baddeleyite-type HfO2, vacancy–vacancy defect pair (V(Hf)–V(O)), O site surrounded by 3 Hf atoms averaging 2.08 Å away, m_tot(q = -2) = 0 μB, m_tot(q = -3) = 1 μB, q = -3 not in its ground-state configuration / DFT (r2SCAN) (remark: the host also self-traps holes; such values missed their lab check) / 0 K emission peak width (FWHM) for capture of a VBM hole by the -3 charge state 0.53 eV
3C-SiC (F-43m), substitutional Au impurity at the Si site (Au(Si)), net spin moment: 1 μB for charge +2, 2 μB for charge +1 / hybrid DFT (HSE06) (remark: such values missed their lab check) / free-to-bound emission linewidth at 0 K (electron capture in charge state +2) 0.29 eV